First-principles data

[the study of adsorption in HSE06+D4 (starting from r2SCAN+rVV10's structures)] wurtzite boron monophosphide, (10-10) surface plane: H* adsorption energy ΔE_ads (hybrid DFT, HSE06+D4) = -0.46 eV
[the study of adsorption in HSE06+D4 (starting from r2SCAN's structures)] monoclinic MgZrAu4 (C2/m, no. 12), (11-2) surface plane: H* adsorption energy ΔE_ads (hybrid DFT, HSE06+D4) = -0.35 eV, S* adsorption energy ΔE_ads (hybrid DFT, HSE06+D4) = -1.75 eV, E_ads(H) − E_ads(S) (HSE06+D4) = 1.40 eV
[the study of adsorption in HSE06+D4 (starting from r2SCAN's structures)] rhombohedral Mg3Pt4Ga (R3, no. 146), (10-11) surface plane (remark: on one of two sides that nearly tie): H* adsorption energy ΔE_ads (hybrid DFT, HSE06+D4) = -0.60 eV, hydrogen adsorption energy minus CO adsorption energy from HSE06 with the D4 dispersion correction = 1.20 eV
[the study of adsorption in HSE06+D4 (starting from r2SCAN's structures)] hexagonal Zr5Sb3S (P6_3/mcm, no. 193), (11-22) surface plane: H* adsorption energy ΔE_ads (hybrid DFT, HSE06+D4) = -1.10 eV
[the study of adsorption in HSE06+D4 (starting from r2SCAN's structures)] orthorhombic HfRuSi (Ima2, no. 46), (231) surface plane: H* adsorption energy ΔE_ads (hybrid DFT, HSE06+D4) = -1.36 eV
[the study of adsorption in HSE06+D4 (starting from r2SCAN+rVV10's structures)] tetragonal Ag2MgSiTe4 (I-42m, no. 121), (001) surface plane: H* adsorption energy ΔE_ads (hybrid DFT, HSE06+D4) = 0.85 eV
[the study of adsorption in HSE06+D4 (starting from r2SCAN's structures)] cubic Pd7Ge (Fm-3m, no. 225), (111) surface plane (remark: on one of two sides that nearly tie): H* adsorption energy ΔE_ads (hybrid DFT, HSE06+D4) = -0.88 eV, E_ads(H) − E_ads(S) (HSE06+D4) = 0.97 eV
[the study of adsorption in HSE06+D4 (starting from r2SCAN's structures)] tetragonal Ga4GeSb2Te (I-42m, no. 121), (102) surface plane (remark: at this coverage): H* adsorption energy ΔE_ads (hybrid DFT, HSE06+D4) = 0.10 eV
[the study of adsorption in HSE06+D4 (starting from r2SCAN's structures)] Pr2Pt3 (Cmce), (010) surface: H* adsorption energy ΔE_ads (hybrid DFT, HSE06+D4) = -0.75 eV, adsorption energy E_ads of CO calculated using HSE06 with the D4 dispersion correction = -1.86 eV, hydrogen adsorption energy minus CO adsorption energy from HSE06 with the D4 dispersion correction = 1.11 eV
[the study of adsorption in HSE06+D4 (starting from r2SCAN's structures)] orthorhombic Ta4GaC2 (Cmcm, no. 63), (130) surface plane: H* adsorption energy ΔE_ads (hybrid DFT, HSE06+D4) = -1.31 eV, Cl* adsorption energy ΔE_ads (hybrid DFT, HSE06+D4) = -2.54 eV, E_ads(H) − E_ads(Cl) (HSE06+D4) = 1.23 eV
[the study of adsorption in HSE06+D4 (starting from r2SCAN+rVV10's structures)] Cu2MgSnTe4 (I-42m), (001) surface (remark: at this coverage): H* adsorption energy ΔE_ads (hybrid DFT, HSE06+D4) = 1.20 eV
[the study of adsorption in HSE06+D4 (starting from r2SCAN's structures)] rhombohedral Ca2Cu17 (R-3m, no. 166), (10-11) surface plane: H* adsorption energy ΔE_ads (hybrid DFT, HSE06+D4) = -0.30 eV
[the study of adsorption in HSE06+D4 (starting from r2SCAN's structures)] La2Pd5Au12 (R-3m), (10-11) surface: H* adsorption energy ΔE_ads (hybrid DFT, HSE06+D4) = -0.48 eV, adsorption energy E_ads of CO calculated using HSE06 with the D4 dispersion correction = -1.40 eV, hydrogen adsorption energy minus CO adsorption energy from HSE06 with the D4 dispersion correction = 0.93 eV
[the study of adsorption in HSE06+D4 (starting from r2SCAN's structures)] SrGaN (P4/nmm), (110) surface: H* adsorption energy ΔE_ads (hybrid DFT, HSE06+D4) = -1.10 eV
[the study of adsorption in HSE06+D4 (starting from r2SCAN+rVV10's structures)] tetragonal Rb2Cu2ZrS4 (P4_2/mcm, no. 132), (001) surface plane, slab: large: H* adsorption energy ΔE_ads (hybrid DFT, HSE06+D4) = 1.25 eV
[the study of adsorption in HSE06+D4 (starting from r2SCAN's structures)] Ti4SiC2 (Cmcm), (130) surface: H* adsorption energy ΔE_ads (hybrid DFT, HSE06+D4) = -1.49 eV
[the study of adsorption in HSE06+D4 (starting from r2SCAN+rVV10's structures)] tetragonal AgIn3Sb2Te2 (P-4m2, no. 115), (001) surface plane (remark: at this coverage): H* adsorption energy ΔE_ads (hybrid DFT, HSE06+D4) = 1.72 eV
[the study of adsorption in HSE06+D4 (starting from r2SCAN+rVV10's structures)] BaS2 (C2/c), (10-1) surface: H* adsorption energy ΔE_ads (hybrid DFT, HSE06+D4) = 0.71 eV
[the study of adsorption in HSE06+D4 (starting from r2SCAN's structures)] tetragonal silver gallium ditelluride (I-42d, no. 122), (110) surface plane (remark: at this coverage): H* adsorption energy ΔE_ads (hybrid DFT, HSE06+D4) = 0.81 eV
[the study of adsorption in HSE06+D4 (starting from r2SCAN+rVV10's structures)] monoclinic Al5Sb3Te3 (Cm, no. 8), (010) surface plane, slab: large: H* adsorption energy ΔE_ads (hybrid DFT, HSE06+D4) = 0.42 eV
[the study of adsorption in HSE06+D4 (starting from r2SCAN+rVV10's structures)] BaLa2Te4 (I-42d), (100) surface (remark: at this coverage): H* adsorption energy ΔE_ads (hybrid DFT, HSE06+D4) = 0.93 eV
[the study of adsorption in HSE06+D4 (starting from r2SCAN's structures)] trigonal ThCu2P2 (P-3m1, no. 164), (0001) surface plane (remark: at this coverage): H* adsorption energy ΔE_ads (hybrid DFT, HSE06+D4) = 0.75 eV
[the study of adsorption in HSE06+D4 (starting from r2SCAN's structures)] rhombohedral K4Au7Ge2 (R-3m, no. 166), (0001) surface plane: H* adsorption energy ΔE_ads (hybrid DFT, HSE06+D4) = -0.26 eV
[the study of adsorption in HSE06+D4 (starting from r2SCAN+rVV10's structures)] orthorhombic Cs2Ag2ZrTe4 (C222, no. 21), (010) surface plane: H* adsorption energy ΔE_ads (hybrid DFT, HSE06+D4) = 1.35 eV